Q: What does r²SCAN+rVV10 give for PdHf2Te4 (P3m1)?
A: The atomic volume is 28.4 Å3/atom.

Q: What does DFT (r2SCAN) give for TaW2N3 (P3121, trigonal)?
A: The atomic volume is 11.8 Å3/atom.

Q: What does DFT (r2SCAN) give for CaAlCrO4 (P21/m, monoclinic)?
A: The atomic volume is 10.8 Å3/atom.

Task: estimate the hybrid DFT (HSE06) result for Ga3AlO6 (P21/m, monoclinic).
Answer: atomic volume 10.2 Å3/atom